Calculated properties

K<sub>3</sub>Y<sub>2</sub>ScS<sub>6</sub> (space group C2/m) was studied in r2SCAN+rVV10, where its K-projected mean phonon frequency equals 133 cm^-1, its Y-projected mean phonon frequency equals 150 cm^-1, its Sc-projected mean phonon frequency equals 199 cm^-1 and its S-projected mean phonon frequency equals 224 cm^-1. Within r2SCAN+U+rVV10 and HSE06, O1-CoO<sub>2</sub> is found to have a maximum polar-mode LO frequency ω<sub>LO</sub> of 732 cm^-1. Within r2SCAN+U, Ba<sub>2</sub>GdMoO<sub>6</sub> (space group C2/m) is found to have an ω<sub>max</sub> of 788 cm^-1, an average phonon frequency of 269 cm^-1, a θ<sub>D</sub> (from mean phonon frequency) of 517 K, a widest gap in the phonon density of states of 76 cm^-1, a ZPE of 50.1 meV/atom and a specific heat c<sub>v</sub> at 298 K of 0.337 J/g·K. Holes in BiInS3 (space group Pnma) was studied in HSE06+SOC, where its Seebeck coefficient α for a doping density of 1e+18/cm³ at 300 K equals 619 μV K⁻¹, its Seebeck coefficient α for a doping density of 1e+19/cm³ at 300 K equals 422 μV K⁻¹, its Seebeck coefficient α for a doping density of 1e+20/cm³ at 300 K equals 238 μV K⁻¹ and its Seebeck coefficient α for a doping density of 1e+21/cm³ at 300 K equals 108 μV K⁻¹. Tl<sub>2</sub>SrO<sub>4</sub> (space group Pnma) was studied in DFT-r2SCAN, where its vibrational contribution to the free energy at 50 K equals 45 meV/atom, its vibrational contribution to the free energy at 100 K equals 42 meV/atom, its vibrational contribution to the free energy at 200 K equals 27 meV/atom, its vibrational contribution to the free energy at 298 K equals 3 meV/atom, its vibrational contribution to the free energy at 600 K equals -112 meV/atom and its vibrational contribution to the free energy at 1000 K equals -321 meV/atom. In4Sn3O12 (space group P1) (at 600 K) was studied in DFT-r2SCAN, where its lattice thermal conductivity along the a axis equals 2.0 W/(m K), its lattice thermal conductivity κ<sub>l</sub> in the b direction equals 2.0 W/(m K) and its lattice thermal conductivity along the c axis equals 2.0 W/(m K). Y<sub>2</sub>GeO<sub>4</sub>(CO<sub>3</sub>) (space group P-1) was studied in DFT-r2SCAN, where its Y-projected mean phonon frequency equals 182 cm^-1, its Ge-projected mean phonon frequency equals 309 cm^-1, its C-projected mean phonon frequency equals 1006 cm^-1 and its O-projected mean phonon frequency equals 485 cm^-1. Lu<sub>2</sub>GeO<sub>5</sub> (space group C2/c) was studied in DFT-r2SCAN, where its high-frequency dielectric constant ε<sub>∞</sub> equals 3.53, its phonon contribution to the static permittivity equals 8.14, its refr. index equals 1.88, its double refraction equals 0.027, its sub-gap reflectivity R equals 0.093 and its electronic polarisability equals 11.8 Å³ per formula unit. Within DFT-r2SCAN, CdGeP<sub>2</sub> chalcopyrite is found to have a Cd root mean square displacement (1D RMSD) at 0 K of 0.044 Å, a Ge root mean square displacement (1D RMSD) at 0 K of 0.041 Å and a P root mean square displacement (1D RMSD) at 0 K of 0.049 Å. Zn(N<sub>3</sub>)<sub>2</sub> (space group P2<sub>1</sub>/c) was studied in r2SCAN and r2SCAN+rVV10, where its high-frequency dielectric constant ε<sub>∞</sub> equals 3.03, its phonon contribution to the static permittivity equals 2.43, its refr. index equals 1.74, its double refraction equals 0.368, its sub-gap reflectivity R equals 0.073 and its electronic polarisability equals 8.99 Å³ per formula unit. SrIn2Se4 (space group Cccm) (at 300 K) was studied in r2SCAN+rVV10, where its phonon frequency below which 50% of the heat is carried equals 33 cm^-1 and its phonon frequency below which 90% of the heat is carried equals 90 cm^-1. PdSnS (space group P2<sub>1</sub>3) (at 600 K) was studied in DFT-r2SCAN, where its 50% thermal conductivity accumulation frequency at 100 nm grain size equals 57 cm^-1 and its 90% thermal conductivity accumulation frequency at 100 nm grain size equals 104 cm^-1. SrCu<sub>2</sub>GeS<sub>4</sub> (space group C2) was studied in DFT-r2SCAN, where its vibrational contribution to the free energy at 50 K equals 35 meV/atom, its vibrational contribution to the free energy at 100 K equals 30 meV/atom, its vibrational contribution to the free energy at 200 K equals 10 meV/atom, its vibrational contribution to the free energy at 298 K equals -20 meV/atom, its vibrational contribution to the free energy at 600 K equals -155 meV/atom and its vibrational contribution to the free energy at 1000 K equals -392 meV/atom. Within r2SCAN+rVV10, Li<sub>2</sub>BaSiSe<sub>4</sub> (space group I-42m) (at 300 K) is found to have a phonon frequency below which 50% of the heat is carried of 45 cm^-1 and a phonon frequency below which 90% of the heat is carried of 94 cm^-1. Valence-band holes in Na<sub>2</sub>S<sub>5</sub> (space group Pnma) was studied in HSE06+SOC, where its Seebeck coefficient α for a doping density of 1e+18/cm³ at 300 K equals 638 μV K⁻¹, its Seebeck coefficient α for a doping density of 1e+19/cm³ at 300 K equals 440 μV K⁻¹, its Seebeck coefficient α for a doping density of 1e+20/cm³ at 300 K equals 247 μV K⁻¹ and its Seebeck coefficient α for a doping density of 1e+21/cm³ at 300 K equals 76 μV K⁻¹. Sm<sub>3</sub>AgSiS<sub>7</sub> (space group P6<sub>3</sub>) was studied in DFT-r2SCAN, where its u<sub>rms</sub> of Ag along c at 298 K equals 0.123 Å, its r.m.s. amplitude of thermal vibration of Ag transverse to the c-axis at T = 298 K equals 0.095 Å, its u<sub>rms</sub> of Sm along c at 298 K equals 0.085 Å, its r.m.s. amplitude of thermal vibration of Sm transverse to the c-axis at T = 298 K equals 0.086 Å, its u<sub>rms</sub> of Si along c at 298 K equals 0.073 Å and its r.m.s. amplitude of thermal vibration of Si transverse to the c-axis at T = 298 K equals 0.084 Å.